Crystal; Symmetry; System; Theory; Remark; E_surf [J/m^2]
Ta6V7; R-3m; (10-11) surface, 8.5 Å film; r2SCAN; -; 2.89
Mo2O3; R-3c; (10-11) surface, 9.7 Å film; SOGGA; doubtful: it includes the strain energy of another functional's geometry; 2.44
cubic CrNaCs2F6; Fm-3m; (110) face, 12.2 Å thick layer; r²SCAN+rVV10; -; 0.55
orthorhombic TaCa3N3; Cmcm; (001) face, 12.7 Å thick layer; N12; doubtful: it includes the strain energy of another functional's geometry; 0.78
cubic PdRhScMg; F-43m; (110) face, 4.5 Å thick layer; PET-MAD-S 1.6 (machine-learned potential); -; 1.45
tetragonal RhLaAsF; P4/nmm; (101) face, 10.9 Å thick layer; r²SCAN+SOC; -; 0.97
rutile-type CrO2; -; (100) face, 6.6 Å thick layer; r2SCAN; -; 1.36
HgZnSe2; Cm; (010) surface, 6.2 Å film; r²SCAN+rVV10; doubtful: it includes the strain energy of another functional's geometry; 0.43